1. Ga₃ScO₆ (Cm), -3.6% biaxial strain in the (001) plane: GGA-PBEsol me* 0.32 m0
2. SnSi₅C₆ (P3m1), at 1.5 GPa: GFN1-xTB (tight binding) me* 0.74 m0
3. Bi₂SeTe₂, nanosheet: GGA-PBE me* 0.10 m0
4. Mg₂TlAlI₈ (Cmmm): PBE+D4 me* 0.47 m0
5. Na₃VAs₂Cl₂ (Fmm2), at 0.5 GPa: vdW-DF-cx (remark: doubtful) me* 2.57 m0
6. SnHf5N8 (R-3m), -2% biaxial strain in the (0001) plane: GGA-PBE me* 0.31 m0
7. WGeO₄ (Pnna), -0.5% biaxial strain in the (010) plane: GGA-PBE me* 2.22 m0
8. Mg₂TiSiO₆ (R3), +1.6% biaxial strain in the (10-10) plane: GGA-PBE me* 2.07 m0
9. Pb3ZrTi2O9 (Pm), +0.8% biaxial strain in the (010) plane: PBE+U me* 0.35 m0
10. InGa₃B₂N₆ (P3m1): GGA-PBEsol me* 0.31 m0
11. HfWO5 (Pm): mBJ (remark: doubtful) me* 0.93 m0
12. SnMgO₂ (P4mm): SCAN me* 0.50 m0
13. Zn₂NCl (P3m1): r2SCAN+D4 me* 0.11 m0
14. Sr2BiTaO6 (Pmm2): r²SCAN (remark: doubtful) me* 2.15 m0
15. BaCaTi2O6 (Fm-3m), +0.75% biaxial strain in the (111) plane: optB88-vdW (remark: doubtful: the result may have an error that comes from the set-up or the analysis) me* 0.58 m0
16. ScInSi₂O₇ (C2), +2% biaxial strain in the (010) plane: r2SCAN+rVV10 me* 0.51 m0
17. ZnGeO2 (Cmc21): rev-vdW-DF2 me* 0.35 m0
18. Ruddlesden-Popper Sr₂ZrO₄, +2.4% biaxial strain in the (001) plane: r²SCAN (remark: doubtful) me* 0.57 m0
19. Sr2SnS4 (Ama2), +2% uniaxial strain along [100], other dimensions held: GGA-PBEsol me* 0.39 m0
20. CdHgBe₂Te₄ (P3m1): optB88-vdW me* 0.09 m0
21. GeZrTi₂O₈ (Imm2), on the lattice of HfZrTi2O8: GGA-PBE me* 0.83 m0
22. Cd₃Mg₄O₇ (Imm2), +1% uniaxial strain along [010], other dimensions held: r²SCAN me* 0.28 m0
23. B₂Nb₂SO₇ (Cm), -2% biaxial strain in the (010) plane: GGA-PBE me* 2.71 m0
24. Al2AsSb (P-4m2): RPBE me* 0.11 m0
25. perovskite BaZrS3 (Pnma), -1.5% biaxial strain in the (010) plane: GGA-PBE me* 0.27 m0
26. SnO₂, nanosheet, +2% uniaxial strain in its plane, at right angles to a shortest lattice vector: vdW-DF2 me* 0.35 m0
27. BaSnP₂O₈ (C2/m), +2.4% uniaxial strain along [001]: GGA-PBEsol me* 0.65 m0
28. NaInTe₂ (I4/mcm), at 1 GPa: r²SCAN me* 0.24 m0
29. TiSnSi₂O₈ (Pmmm): GGA-PBE me* 0.67 m0
30. Y3In2Al2GaN8 (Cm), +2.4% uniaxial strain along [100]: LDA me* 0.69 m0
31. CsPbClBr₂ (P4/mmm): MS2 me* 0.19 m0
32. SrPbHfTiO₆ (Pmmm), +3% biaxial strain in the (001) plane, other dimensions held: GGA-PBEsol me* 0.75 m0